Compound & Space group & Theory & Magnetic moment [μB/atom] \\
\hline
AuAlS2 & R-3m & r²SCAN+rVV10 & 0.00 \\